Computed values

r2SCAN molecular dynamics run on Cl-modified a-HfO2 (O → 2 Cl, 7.5 per nm²), initially bare, recoil ejection of HfCl4 from the surface, outward-normal kick to the whole HfCl4 group incl. shared ligands, 2 Hf-Cl and 1 Cl-Hf bonds to the surface, Hf 1.39 Å below the highest atom, 1.19 nm² cell, 0 K, single trajectory at 5.693 eV recoil (remark: a learned potential made the glass) finished: change in HfCl4 height from 0 to 29.04 fs = 0.52 Å, change in HfCl4 height from 0 to 59.04 fs = 1.01 Å, change in HfCl4 height from 0 to 95.04 fs = 1.54 Å, change in HfCl4 height from 0 to 131.04 fs = 2.04 Å, change in HfCl4 height from 0 to 167.04 fs = 2.51 Å, change in HfCl4 height from 0 to 206.04 fs = 3.00 Å